Calculated properties

(10-10) face of α-quartz SiO2 carrying 7.6 vicinal silanol groups per nm², etch step (*O)3Si(OH) + H2O(g) → (*O)2Si(OH)2 + *OH (H2O breaking the Si-O back bond), simulation box with 1.31 nm² in-plane area by HSE06-D3(BJ)//r2SCAN+rVV10 (remark: r2SCAN+rVV10 missed its lab check on barriers) → E_act (adsorbed reactants → TS) 2.13 eV, saddle-point energy relative to the separated-reactant asymptote 1.50 eV, backward barrier 1.35 eV